Simulation summary

With mBEEF, we obtain for Au2HgSiS3Te in Cm a hole mass (harmonic mean over directions) of 0.458 m_e.

With r2SCAN meta-GGA, we obtain for BaInBO3F2 in P63/m a lowest optical phonon at the zone centre (negative if imaginary) of 71.57 cm⁻¹, a mean lattice thermal conductivity at 300 K of 1.321 W/(m K), a lattice thermal conductivity across the c axis at 300 K of 1.094 W/(m K), a lattice thermal conductivity along the c axis at 300 K of 1.774 W/(m K) and a mean lattice thermal conductivity at 300 K with a single isotope of each element of 1.337 W/(m K).